A (10-12)-oriented surface of LaMg2ZnP3 (space group #194) (outermost layer half a layer of P, subsurface Mg, from the bulk band edges) was studied in HSE, where its ionization potential equals 5.0 eV.
A Ge-vacancy complex in elemental silicon-I was studied in HSE, where its (2+/+) thermodynamic transition level above the valence band edge equals 0.10 eV, its (2+/+) thermodynamic transition level below the conduction band edge equals 1.05 eV, its (+/0) thermodynamic transition level above the valence band edge equals 0.18 eV, its (+/0) thermodynamic transition level below the conduction band edge equals 0.97 eV, its (0/-) thermodynamic transition level above the valence band edge equals 0.70 eV and its (0/-) thermodynamic transition level below the conduction band edge equals 0.45 eV.
The H interstitial in ZnSnP14 (space group #62) was studied in r2SCAN with HSE06 band edges, where its zero-phonon line for hole capture in charge state -1 equals 1.01 eV and its Franck-Condon shift d_FC for capture of a hole by a center of charge -1 equals 0.58 eV.
Within r2SCAN+rVV10, a (0001)-oriented surface of beta-zirconium nitride bromide (outermost layer Br, subsurface Zr) is found to have a work of cleavage of 17.1 meV/Å^2 and an isotropic part of the surface stress tensor (positive for tension) of 0.0 N/m.
A random alloy of W0.25Cr0.75B (space group #141) was studied in r²SCAN, where its enthalpy of formation equals -0.4 eV/atom.
A vacant Sb site in stibnite antimony(III) sulfide (direct coordinates 0.03 0.25 0.17, Wyckoff symbol 4c) was studied in r2SCAN+rVV10 with HSE06 band edges, where its unpaired-spin count for q = +3 equals 0.00, its unpaired-spin count for q = +2 equals 1, its unpaired-spin count for q = +1 equals 0.00 and its unpaired-spin count for q = -3 equals 0.00.
A (100)-oriented surface of BaFe2(P2O7)2 (space group #2) (outermost layer O, subsurface half a layer of Ba and P) was studied in r2SCAN+U, where its on-site magnetic moment μ of the outermost Fe atoms equals 3.95 Bohr magnetons.
A (110)-oriented surface of Tm2Mn3Si5 (space group #128) (outermost layer Tm, subsurface Mn) was studied in r²SCAN, where its WF equals 3.5 eV.
Within r2SCAN with HSE06 band edges, an O interstitial in strontium selenite (space group #11) is found to have an unpaired-spin count for q = +2 of 2, an unpaired-spin count for q = +1 of 1, an unpaired-spin count for q = 0 of 0.00, an unpaired-spin count for q = -1 of 1 and an unpaired-spin count for q = -2 of 0.00.
Within r²SCAN, a (0001)-oriented surface of B6C (space group #166) (outermost layer 3 B, subsurface C) is found to have a surface energy σ of 3.0 J m-2.
A Mg dopant on an Al site in AgCuAl2Te4 (space group #82) (Wyckoff 2d, x = 0, y = 0.5, z = 0.75, most favourable chemical potentials for this defect) was studied in r2SCAN+rVV10 with HSE06 band edges, where its formation energy in the 0 charge state with the Fermi level at the valence band maximum equals 0.81 eV and its formation energy in the -1 charge state with the Fermi level at the valence band maximum equals 0.89 eV.
Within r²SCAN, a neutral Sc vacancy in ScNb2O6 (space group P21/c) (Sc-rich) is found to have a formation energy E_f of 4.7 eV.